At the G0W0 from r2SCAN + r2SCAN relaxation energies level, As on O's site in ZrO2 (P42/nmc) (remark: an unsure finite-size correction; the host's gap may be too narrow; not converged with the cell's size; not checked against measurements) shows a (5+/1+) CTL above the VBM of 3.40 eV.
According to rev-vdW-DF2, Co_S point defect in suspended monolayer 2H-WS2 (remark: such values missed their lab check) has a (1+/0) CTL above the VBM of 0.02 eV, a (1+/0) CTL below the CBM of 1.85 eV, a (+1/0) transition level referenced to vacuum of -5.91 eV, a (0/1−) CTL above the VBM of 1.85 eV, a (0/1−) CTL below the CBM of 0.02 eV and a (0/-1) transition level referenced to vacuum of -4.08 eV.
According to r²SCAN, the (H(i) + N(i)) complex in 4H-SiC (P63mc) (net spin 1 μB at charge +1 and 0 μB at charge 0) (remark: this method missed its lab check) has a (1+/0) CTL above the VBM of 0.32 eV and a (1+/0) CTL below the CBM of 2.29 eV.
At the DD-RSH-CAM level, the point defect Si(i) in gamma-InSe (remark: a lower state may be missing; this method missed its lab check) shows a (2+/0) CTL above the VBM of 0.88 eV and a (2+/0) CTL below the CBM of 0.56 eV.